Simulation summary

compound & symmetry & system & method & remark & result \\
\hline
an isolated pair of neutral O and Sb atoms & - & lowest electronic state found, relative to the separate atoms & scalar-relativistic CCSD(T) & not checked against measurements & interaction energy at a separation of 0.5 Å 836.4 eV; interaction energy at a separation of 0.6 Å 470.7 eV; interaction energy at a separation of 0.7 Å 278.2 eV; interaction energy at a separation of 0.8 Å 172.0 eV; interaction energy at a separation of 0.9 Å 109.3 eV; interaction energy at a separation of 1 Å 68.45 eV \\
orthorhombic Hf0.5Zr0.5O2(100) on amorphous SiO2 & - & O atom (bonded to 1 Si at 1.62 Å and 1 Zr at 2.06 Å with an angle of 120°; 2.5 Å from the defect's centre; 0.5 Å into the amorphous SiO2 from the interface) at an O vacancy (charge 0; 1.8 Å into the orthorhombic Hf0.5Zr0.5O2 from the interface) in a stack & PBEsol ΔSCF on HSE06 geometries & atoms' shifts narrowly missed their lab check; one small model of the interface; the alloy is an ordered stand-in & E$_B$(O 1s, with defect) − E$_B$(O 1s, same atom without defect) -0.07 eV; initial-state contribution to the O 1s core-level shift relative to the same atom without the defect 0.14 eV; contribution of final-state screening to the oxygen 1s XPS shift compared with the same atom without the defect -0.21 eV \\
reaction AuCl(N$_2$)(g) + e⁻ → AuCl(g) + N$_2$⁺(g) + 2e⁻ & - & - & B2GP-PLYP-D3(BJ)//ωB97X-D3(BJ) & not checked against measurements & E$_{th}$ (thermochemical, 0 K) 16.85 eV \\
gas-phase reaction TiF3Cl → TiF3 + Cl & - & - & CCSD(T)//PBE0-D3(BJ) & - & BDE at 298 K 387.9 kJ mol⁻¹ \\
NiSi & #62 & random substitution of nickel by silicon, 6.2 defects per 100 lattice sites, i.e. 12% of the Ni sublattice & PBEsol & a cell changed shape, which a film might not allow & typical Ni–Ni nearest-neighbor distance 2.54 Å; typical interatomic distance from nickel to the closest silicon atom 2.28 Å; typical Si–Si nearest-neighbor distance 2.52 Å \\
amorphous indium gallium oxide (2:1 In:Ga) with one O replaced by F & - & E$_F$ = E$_C$, relative to ½F$_2$ and ½O$_2$, O site with In neighbors at 2.08, 2.14, 2.15 and 2.40 Å in the pristine host & DD-PBE0 & a learned potential made the glass; not checked against measurements; one site in one model & energy required to form the defect in charge state +1 -1.18 eV; energy required to form the defect in charge state -1 1.17 eV \\
Sc-doped wurtzite GaN with Sc on 16.7% of cation sites & - & (0001) film, equibiaxial strain +3%, one SQS realization (Ga$_{40}$Sc$_8$N$_{48}$), lowest unconstrained path found for polarization switching in 48 f.u. & r2SCAN+rVV10 & - & cell volume per cation at the saddle point 24.60 Å3; c/a ratio at the transition state 1.536; theoretical electronic band gap (at the transition state) 2.09 eV \\
wurtzite BeO & - & P at the Be position, q = +3, defect density 1×10²⁰ cm⁻³, without phonon-carrier scattering & r2SCAN + T-matrix and Boltzmann transport & this method missed its lab check on dopants that give free carriers; the defect's scattering is probably a little low & mean phonon-defect scattering rate τ⁻¹ at a frequency of 3 THz 1.1 ns⁻¹; mean phonon-defect scattering rate τ⁻¹ at a frequency of 4 THz 4.4 ns⁻¹; mean phonon-defect scattering rate τ⁻¹ at a frequency of 6 THz 51 ns⁻¹; mean phonon-defect scattering rate τ⁻¹ at a frequency of 8 THz 260 ns⁻¹; mean phonon-defect scattering rate τ⁻¹ at a frequency of 12 THz 190 ns⁻¹; mean phonon-defect scattering rate τ⁻¹ at a frequency of 16 THz 190 ns⁻¹ \\
antipolar Pbca phase of Hf$_{0.5}$Zr$_{0.5}$O$_2$ with Bi substituted on 18.8% of the cation sites and 4.69% of the O sites vacant for charge compensation & - & zero pressure, one Hf$_{13}$Zr$_{13}$Bi$_6$O$_{61}$ SQS & r2SCAN & not checked against measurements & minimum pseudocubic lattice parameter 5.079 Å; median of the three pseudocubic lattice parameters 5.176 Å; longest pseudocubic lattice parameter 5.335 Å \\
gas-phase reaction BH2OH → BHO + H2 & - & - & ωB97M-V//PBE0-D3(BJ) in PySCF & not checked against measurements & Δ$_r$H(298 K) 47.8 kJ mol⁻¹ \\
amorphous TiO$_2$ film surface with an areal OH density of 4.1/nm² & - & H2O adsorbed on a full inhibitor layer of ethanol (bound by EtOH + OH* → C2H5O* + H2O; 4.1 per nm²), lateral cell area: 1.46 nm² & rev-vdW-DF2//r2SCAN+rVV10 & r2SCAN+rVV10 missed its lab check on layers' densities and losses; one patch of a glass that a learned potential made & molecular adsorption energy (negative if bound) -0.71 eV \\
polar orthorhombic (Pca21) ZrO2 with Al on 6.25% of the cation sites and compensating vacancies on 1.56% of the O sites, with the dopants filling adjacent cation planes in turn, normal to the polar phase's b axis & - & stress-free, Zr30Al2O63 cell & HSE06 & - & ⟨ε^S⟩, static relative permittivity 26.5; static dielectric constant along the long a axis at fixed strain 19.9; ε$_b$ at fixed strain (static) 27.7; static relative permittivity ε$_r$ along the polar c-axis at constant strain 32.0 \\
tBuCOOH adsorbed on amorphous HfO2 with 6.7 OH per nm² & - & coverage 0.84 per nm², reacted: split into C5H9O2 (on Hf) and H (on O), 1 O-H bond opened & ωB97M-V//r2SCAN+rVV10 & not checked against measurements; one small patch, and a learned potential made the glass; other products may be lower & reactive adsorption energy relative to the gas-phase molecule (negative = exothermic) -1.74 eV \\
beta-Ga$_2$O$_3$ & #12 & Li at the Ga position complexed with the H interstitial, minimum-energy configuration at every charge state & HSE06 & not checked against measurements & trace of the relaxation volume tensor for q = -1, E$_F$ at the VBM 1.6 Å3; trace of the relaxation volume tensor for q = -1, E$_F$ at the CBM -5.8 Å3; linear strain dependence of the formation energy under in-plane biaxial tension on (001), defect charge -1, Fermi level pinned at the valence band edge -41 meV/%; strain derivative of the defect formation energy under uniaxial tension along [100], charge state -1, Fermi level at the VBM -29 meV/% \\
gas-phase dissociative electron attachment e⁻ + FeCpH(CO)2 → FeCp(CO)2⁻ + H & - & - & r2SCAN-D4//ωB97X-D3(BJ) & not checked against measurements; the double hybrid and the other functionals disagree & E$_{th}$ (thermochemical, 0 K) 1.29 eV \\
clean Si(001)-2×1 with −1.5% in-plane biaxial strain & - & reaction SiH4(g) → SiH3* + H* (dissociative adsorption) at the two atoms of one dimer (bare Si and bare Si), 2.29 nm² slab cell & r2SCAN+rVV10 & - & TS distance between the two Si atoms that become bonded 2.77 Å; d(H–Si) at the TS (bond formed) 1.60 Å; TS bond length of the Si–H bond that is cleaved 1.74 Å; lower bound on the size of the imaginary frequency along the reaction coordinate at the TS 182 cm^-1 \\
single Mo adatom at an Ni-substituted close-packed step of Mo(110), with every second edge atom replaced by Ni & - & - & transition-state theory on r2SCAN+rVV10 with PBEsol's prefactor & this method missed its lab check on barriers; the adatom is metastable, as it's lower once it enters or rearranges the surface; the slab's magnetism may be an artefact; the added element's arrangement is assumed & single-path rate of terrace migration by hopping at 25 °C 17 s⁻¹; single-path rate of terrace migration by hopping at 100 °C 2900 s⁻¹; single-path rate of terrace migration by hopping at 250 °C 1e+06 s⁻¹; single-path rate of terrace migration by hopping at 400 °C 2.6e+07 s⁻¹ \\
gas-phase reaction TiH(NEt2)3 → Ti(NEt2)2 + HNEt2 & - & - & PBE0-D3(BJ) & not checked against measurements & ΔH$_{rxn}$ at 298 K 227.9 kJ mol⁻¹; reaction entropy at a temperature of 298 K and a pressure of 1 bar 203 J/(mol K) \\
sphalerite-structure ZnO:Sr (25 at.% of cations) & - & zero pressure, one Zn$_{36}$Sr$_{12}$O$_{48}$ SQS & HSE06 on r2SCAN+rVV10 geometries & not checked against measurements & VBM position with the wurtzite VBM as zero, anion-aligned 0.00 eV; CBO with respect to the wurtzite phase (anion-aligned, positive if higher than in wurtzite) -0.07 eV \\
gas-phase reaction Ni(CO)3(CNMe) → Ni(CO)3 + CNMe & - & CNMe: methyl isocyanide & a collision-limit estimate on CCSD(T)//PBE0-D3(BJ) & not checked against measurements & upper limit of log10 k∞ (k∞ in s⁻¹) at 200 °C 1.7; upper limit of log10 k∞ (k∞ in s⁻¹) at 300 °C 4.4; upper limit of log10 k∞ (k∞ in s⁻¹) at 400 °C 6.3 \\
bare TiN(100) & - & reaction Ru(chd)(CO)3 → RuC9H8O3* (in which its C bonds to the surface's N; Ru(chd)(CO)3 = tricarbonyl(1,3-cyclohexadiene)ruthenium), 1.16 nm² cell & r2SCAN+rVV10 & this method missed its lab check on barriers; a structure isn't fully relaxed & energy barrier with respect to the adsorbed state 0.96 eV; TS energy relative to separated reactants -0.65 eV \\
3C-SiC (F-43m) with Te on 3.12% of the C sites (1.5×10²¹ cm⁻³) & - & periodic array of neutral dopants, at the undoped r2SCAN lattice, site symmetry -43m & r2SCAN & not checked against measurements & mean radius R$_1$ of the first coordination shell of Te 2.353 Å; shift of Te away from its nominal lattice site 0.00 Å; average distance from the original host atom to its nearest neighbors before substitution 1.887 Å \\
otherwise clean Si(001)-2×1 with one Ge atom occupying the closest equivalent top site that is not bonded to the site & - & reaction PH2* → PH* + H* (decomposition of an adsorbed fragment; the group's H moves to a surface Si atom that is two bonds from its site, and its P atom bonds to a surface Ge atom that is two bonds from its site) at the two atoms of one dimer (Si-PH2 and Si-H), 2.36 nm² slab cell & RPBE//r2SCAN+rVV10 & not checked against measurements; a bare dimer is flat rather than buckled in some state & reaction energy for forming the product at the most favourable site found -0.48 eV \\
amorphous InGaZnO_x (In/Ga/Zn molar ratio 2/1/2) & - & O atom (bonded to 1 In and 2 Ga; 2.79 Å from the defect) at interstitial H (charge -1; as a hydroxyl; nearest metals Zn at 2.5 Å, In at 2.6 Å, Ga at 2.6 Å, Zn at 2.6 Å and Zn at 2.7 Å) & r2SCAN & such values missed their lab check; a learned potential made the glass; it may ionize in a larger cell; metals trap two of the electrons, and in HSE06 such forms are almost never as stable as charge +1 & ¹⁷O quadrupole coupling constant (C_Q) 5.42 MHz; electric-field-gradient (EFG) asymmetry η 0.14 \\